Computed values

crystal; symmetry; case; functional; result
SnGeO₄; I4₁md; +3% (001) biaxial strain; GGA-PBEsol; lowest optical phonon frequency at Γ (imaginary shown as negative) 73.53 cm^-1
LaYbAl2O6; P-3m1; at 10 GPa; GGA-PBEsol; electron effective mass m* 0.40 m₀
CoPd₂Pt; Cm; -; EAM (force field); "isotropic shear modulus μ (Hill approximation) 68.81 GPa; polycrystalline Young's modulus (Hill) 188.8 GPa; Poisson's ratio (Voigt–Reuss–Hill average) 0.371; aggregate compressional wave velocity VP 4.902 km s⁻¹; transverse elastic wave velocity in the polycrystal 2.217 km s⁻¹; Debye characteristic temperature from elastic data 309.9 K"
Mn3SnC; Pm-3m; -; GGA-PBE; volume 12 A^3/atom
NiSc2SnO6; P-6m2; -; GGA-PBEsol; "a 3.479 Å; c-axis length 11.10 Å; ρ 5.185 g/cm3; average nearest-neighbor distance 1.972 Å"
potassium hexachlorotellurate(IV) (K₂TeCl₆); Fm-3m; external pressure of 1 GPa; HSEsol; calculated band-gap energy 3.0 eV
Zr₉MoCr₃Ni; P6₃/mmc; -; GGA-PBE; highest spin moment of any atom 0.000 μB
Mg₂GeSiN₄; Pc; uniaxially strained by +1.5% along [001]; GGA-PBE; "distance from germanium to the furthest atom in its first coordination sphere 1.884 Å; strain averaged over the two transverse directions -0.384 %"
Sc₂Ge₂Te₅; P-3m1; -; rev-vdW-DF2; volume 29 A^3/atom
HfZrGe₄Si₂O₁₆; C2/m; -2.25% (001) biaxial strain; GGA-PBEsol; "strain energy Es 11.84 meV per atom; avg. in-plane stress (+ = tension) -8.383 GPa"
In₈PAs₇; I-42m; +0.75% (110) biaxial strain; MACE-MPA-0 (machine-learned potential); "strain energy Es 0.986 meV per atom; avg. in-plane stress (+ = tension) 0.717 GPa"
ScGe₂SbTe₅; P3m1; under biaxial strain of +2% in the (0001) plane, other dimensions fixed; revTPSS; calculated band-gap energy 0.5 eV